Computed values

r²SCAN run on amorphous In-Zn mixed oxide with a molar In-to-Zn ratio of 2:1, O atom (bonded to 3 In and 1 Zn; 3.89 Å from the defect) at an O vacancy holding one H (charge +1; as H on metal; the missing O was bonded to 4 In; nearest metals In at 1.9 Å, In at 2.1 Å, In at 2.4 Å, In at 2.6 Å and In at 3.3 Å) (remark: such values missed their lab check; a learned potential made the glass) finished: ¹⁷O quadrupole coupling constant (C_Q) = 3.45 MHz, asymmetry parameter η of the electric field gradient tensor = 0.30
r²SCAN run on amorphous In-Ga oxide (In:Ga = 1:2), O atom (bonded to 3 Ga; 3.46 Å from the defect) at interstitial H (charge +1; as a hydroxyl; nearest metals Ga at 2.3 Å, In at 2.7 Å, Ga at 3.1 Å, In at 3.3 Å and Ga at 3.3 Å) (remark: such values missed their lab check; a learned potential made the glass) finished: ¹⁷O quadrupole coupling constant (C_Q) = 5.29 MHz, asymmetry parameter η of the electric field gradient tensor = 0.54
r²SCAN run on amorphous In-Ga-Zn oxide (In:Ga:Zn = 2:1:2), O atom (bonded to 2 Ga and 1 Zn; 2.86 Å from the defect) at an O vacancy with one H 3.2 Å away (charge -1; as H on metal; the missing O was bonded to 1 In, 1 Ga and 2 Zn; the metals nearest to the vacant site are Ga at 1.5 Å, In at 1.9 Å, Zn at 2.2 Å, In at 3.0 Å and In at 3.6 Å) (remark: such values missed their lab check; a learned potential made the glass; metals trap two of the electrons, and in HSE06 such forms are almost never as stable as charge +1) finished: ¹⁷O quadrupole coupling constant (C_Q) = 5.35 MHz, asymmetry parameter η of the electric field gradient tensor = 0.36
r²SCAN run on Ga2O3 with an amorphous structure, O atom (bonded to 3 Ga at 1.87 to 2.02 Å), pristine, quenched model 6 (remark: such values missed their lab check; a learned potential made the glass) finished: ¹⁷O quadrupole coupling constant (C_Q) = 4.31 MHz, asymmetry parameter η of the electric field gradient tensor = 0.41
HSE06 on r2SCAN geometries run on amorphous Ga-Zn mixed oxide with a molar Ga-to-Zn ratio of 1:5, O atom (bonded to 4 Zn; 2.75 Å from the defect) at interstitial H (charge -1; as a hydroxyl; nearest metals Zn at 2.3 Å, Zn at 2.4 Å, Zn at 2.6 Å, Ga at 2.6 Å and Zn at 2.6 Å) (remark: such values missed their lab check; a learned potential made the glass; metals trap two of the electrons, and in HSE06 such forms are almost never as stable as charge +1; includes a lasting rearrangement of the glass) finished: ¹⁷O quadrupole coupling constant (C_Q) = -1.68 MHz
HSE06 on r2SCAN geometries run on amorphous In-Ga mixed oxide with a molar In-to-Ga ratio of 1:5, O atom (bonded to 3 Ga; 3.91 Å from the defect) at an O vacancy (charge 0; the missing O was bonded to 3 Ga; nearest metals Ga at 1.5 Å, Ga at 1.8 Å, Ga at 2.4 Å, Ga at 2.9 Å and In at 3.6 Å) (remark: such values missed their lab check; a learned potential made the glass) finished: ¹⁷O quadrupole coupling constant (C_Q) = 4.18 MHz
HSE06 on r2SCAN geometries run on amorphous Ga-Zn mixed oxide with a molar Ga-to-Zn ratio of 2:1, O atom (bonded to 2 Ga and 1 Zn; 2.60 Å from the defect) at an O vacancy with one H 3.6 Å away (charge -1; as H on metal; the missing O was bonded to 2 Ga and 1 Zn; the metals nearest to the vacant site are Ga at 1.5 Å, Ga at 1.6 Å, Zn at 2.1 Å, Ga at 3.2 Å and Ga at 3.2 Å) (remark: such values missed their lab check; a learned potential made the glass; metals trap two of the electrons; includes a lasting rearrangement of the glass) finished: ¹⁷O quadrupole coupling constant (C_Q) = 5.77 MHz
LAK on r2SCAN geometries run on In-Ga-Zn oxide (amorphous, 10:1:1 metal atomic ratio), O atom (bonded to 3 In and 1 Ga; 3.86 Å from the defect) at an O vacancy (charge +2; the missing O was bonded to 2 In and 1 Zn; nearest metals Zn at 1.9 Å, In at 2.2 Å, In at 2.3 Å, In at 3.2 Å and In at 3.5 Å) (remark: such values missed their lab check; a learned potential made the glass) finished: ¹⁷O quadrupole coupling constant (C_Q) = 3.55 MHz
HSE06 on r2SCAN geometries run on amorphous In-Ga mixed oxide with a molar In-to-Ga ratio of 1:1, O atom (bonded to 1 In and 2 Ga at 1.86 to 2.11 Å), pristine, quenched model 6 (remark: such values missed their lab check; a learned potential made the glass) finished: ¹⁷O quadrupole coupling constant (C_Q) = 2.69 MHz
HSE06 on r2SCAN geometries run on amorphous In-Zn oxide (In:Zn = 5:1), O atom (bonded to 3 In and 1 Zn at 2.07 to 2.46 Å), defect-free, quenched sample 3 (remark: such values missed their lab check; a learned potential made the glass; the sign means little, as η is near 1) finished: ¹⁷O quadrupole coupling constant (C_Q) = -3.40 MHz
LAK on r2SCAN geometries run on In-Ga-Zn oxide (amorphous, 4:1:1 metal atomic ratio), O atom (bonded to 1 In and 2 Ga; 2.95 Å from the defect) at an O vacancy with one H 3.2 Å away (charge -1; as H on metal; the missing O was bonded to 2 In, 1 Ga and 1 Zn; the metals nearest to the vacant site are Ga at 1.5 Å, In at 1.9 Å, In at 2.1 Å, Ga at 3.7 Å and In at 3.8 Å) (remark: such values missed their lab check; a learned potential made the glass; it may ionize in a larger cell; metals trap two of the electrons, and in HSE06 such forms are almost never as stable as charge +1; includes a lasting rearrangement of the glass) finished: ¹⁷O quadrupole coupling constant (C_Q) = 4.80 MHz
HSE06 on r2SCAN geometries run on amorphous Ga-Zn mixed oxide with a molar Ga-to-Zn ratio of 1:2, O atom (bonded to 2 Ga and 1 Zn at 1.86 to 2.10 Å), pristine, quenched model 6 (remark: such values missed their lab check; a learned potential made the glass) finished: ¹⁷O quadrupole coupling constant (C_Q) = 6.44 MHz
r²SCAN run on In-Ga-Zn oxide (amorphous, 2:3:1 metal atomic ratio), O atom (bonded to 1 In and 2 Ga at 1.83 to 2.11 Å), pristine, quenched model 6 (remark: such values missed their lab check; a learned potential made the glass) finished: ¹⁷O quadrupole coupling constant (C_Q) = 4.96 MHz, asymmetry parameter η of the electric field gradient tensor = 0.51
HSE06 on r2SCAN geometries run on In-Ga-Zn oxide (amorphous, 1:3:6 metal atomic ratio), O atom (bonded to 2 Ga and 1 Zn at 1.85 to 1.94 Å), pristine, quenched model 5 (remark: such values missed their lab check; a learned potential made the glass) finished: ¹⁷O quadrupole coupling constant (C_Q) = -3.90 MHz
LAK on r2SCAN geometries run on amorphous Ga-Zn mixed oxide with a molar Ga-to-Zn ratio of 5:1, O atom (bonded to 2 Ga and 2 Zn; to 2 Ga and 1 Zn without the defect; 2.83 Å from the defect) at an O vacancy holding one H (charge -1; as H on metal; the missing O was bonded to 3 Ga; nearest metals Ga at 1.8 Å, Ga at 1.8 Å, Ga at 2.5 Å, Ga at 3.4 Å and Ga at 3.7 Å) (remark: such values missed their lab check; a learned potential made the glass; metals trap two of the electrons; the sign means little, as η is near 1) finished: ¹⁷O quadrupole coupling constant (C_Q) = 2.75 MHz
r²SCAN run on amorphous In-Ga-Zn oxide (In:Ga:Zn = 1:4:1), O atom (of a hydroxyl; neighbours Ga at 1.87 Å (which has 5 O), Ga at 1.98 Å (5 O); H at 0.964 Å; 0.96 Å from the defect) at interstitial H (charge +1; as a hydroxyl; nearest metals Ga at 2.5 Å, Ga at 2.5 Å, Ga at 2.8 Å, Ga at 2.8 Å and In at 3.0 Å) (remark: such values missed their lab check; a learned potential made the glass) finished: ¹⁷O quadrupole coupling constant (C_Q) = -6.95 MHz, asymmetry parameter η of the electric field gradient tensor = 0.47